Formula  Space group  Method  Imaginary part of the interband dielectric function at 0.5 eV  Imaginary part of the interband dielectric function at 0.75 eV  Imaginary part of the interband dielectric function at 1 eV  Imaginary part of the interband dielectric function at 1.25 eV  Imaginary part of the interband dielectric function at 1.5 eV  Imaginary part of the interband dielectric function at 2 eV
La3MgO (lanthanum magnesium oxide)  Imm2  r2SCAN+rVV10  51  34  36  30  22  16
Y2Sb2O  C2/m  r2SCAN+rVV10  11  6.7  5.7  6.3  8.1  9.3
Ca-Y-Au compound CaY3Au2  Pmc2_1  r2SCAN meta-GGA  58  35  22  18  18  15
Au4InBi2Sb  I4/mmm  r2SCAN+rVV10  128  78  47  32  28  18